hexagonal LaYNi4Ga2 (P-6m2), substitutional Zn impurity at the Ni site (Zn_Ni) (next to 3 Ga, 1 La, 3 Ni and 3 Y), 1 in 16 by DFT (PBEsol) -> density of states within about 0.4 eV of the Fermi level 0.635 states/eV per atom
rhombohedral TiNiAl5 (R3m), substitutional Hf impurity at the Ti site (Hf_Ti), 1 in 4 by DFT (PBEsol) -> density of states within about 0.4 eV of the Fermi level 0.525 states/eV per atom
tetragonal ZnMnAsO (P4mm), neutral As self-interstitial (As_i), 32-atom cell by DFT (PBEsol) (remark: doubtful) -> density of states within about 0.4 eV of the Fermi level 0.341 states/eV per atom
In5AlN5As (P1), neutral O interstitial, 24-atom cell by DFT (LDA) -> density of states within about 0.4 eV of the Fermi level 0.067 states/eV per atom
rock-salt NbC (Fm-3m) by SG4 -> density of states within about 0.4 eV of the Fermi level 0.357 states/eV per atom
cubic Pd3Sn2S2 (I213), neutral Sn-on-S antisite (Sn_S), 28-atom cell by DFT (r2SCAN) -> density of states within about 0.4 eV of the Fermi level 0.340 states/eV per atom
hexagonal TiCrAs (P-62m), neutral As-on-Ti antisite (As_Ti), 27-atom cell by DFT (PBEsol) -> density of states within about 0.4 eV of the Fermi level 0.750 states/eV per atom, spin polarisation near the Fermi level -5.30 %, net spin moment of the cell 1.032 μB, largest spin moment on one atom 0.601 μB
CuAl2-type iron digermanide by DFT (r2SCAN) -> density of states within about 0.4 eV of the Fermi level 0.400 states/eV per atom, spin polarisation near the Fermi level -5.74 %, largest spin moment on one atom 2.006 μB [experiment: ordered moment 1 μB (for Fe, 4.2 K, approximate)]